cubic AgBr in F-43m by GFN1-xTB (tight binding) => arithmetic mean of the Voigt and Reuss shear moduli 5.60 GPa, VRH-averaged elastic modulus E 16.00 GPa, elastic tensor component C11 42.13 GPa, elastic tensor component C12 35.28 GPa, elastic tensor component C44 7.78 GPa, νH 0.429 [experiment: AgBr (Fm-3m): shear modulus = 8.8 GPa, Young's modulus = 25.3 GPa, Poisson's ratio = 0.399]